Computed values

* MgO in Fm-3m, vacancy of O next to a vacancy of O, charge +1, spin 1/2, about D2h symmetry: hybrid DFT (HSE06) integrated spin density summed over all Mg sites 0.80 electrons, integrated spin density summed over all O sites 0.20 electrons
* rutile SnO$_2$ in P4$_2$/mnm, tetragonal, magnesium dopant on a tin site, charge -1, spin 1/2, about Cs symmetry: PBEsol on HSE06 geometries integrated spin density summed over all Mg sites 0.00 electrons, integrated spin density summed over all O sites 1.03 electrons, integrated spin density summed over all Sn sites -0.03 electrons
* beta-Si3N4 in P63/m, Mg on Si's site next to O on N's site, charge +1, spin 1, on the N site with 3 Si at a mean 1.74 Å, about C1 symmetry: DD-PBE0 on HSE06 geometries integrated spin density summed over all Mg sites 0.00 electrons, integrated spin density summed over all N sites 2.00 electrons, integrated spin density summed over all O sites 0.00 electrons, integrated spin density summed over all Si sites 0.00 electrons
* anatase TiO2 in I41/amd, Mg on Ti's site, charge -1, spin 1/2, about C2v symmetry: r²SCAN on HSE06 geometries (remark: this charge is never the stable one) integrated spin density summed over all Mg sites 0.00 electrons, integrated spin density summed over all O sites 1.06 electrons, integrated spin density summed over all Ti sites -0.06 electrons
* wurtzite ZnO in P6$_3$mc, hexagonal, complex of a magnesium dopant on a zinc site and a zinc vacancy, charge +1, spin 3/2, about Cs symmetry: r²SCAN on HSE06 geometries integrated spin density summed over all Mg sites 0.00 electrons, integrated spin density summed over all O sites 2.76 electrons, integrated spin density summed over all Zn sites 0.24 electrons
* α-quartz SiO$_2$ in P3$_2$21, trigonal, complex of a magnesium dopant on a silicon site and a nitrogen dopant on an oxygen site, charge 0, spin 1/2, about C1 symmetry: hybrid DFT (HSE06) integrated spin density summed over all Mg sites 0.00 electrons, integrated spin density summed over all N sites 0.72 electrons, integrated spin density summed over all O sites 0.26 electrons, integrated spin density summed over all Si sites 0.02 electrons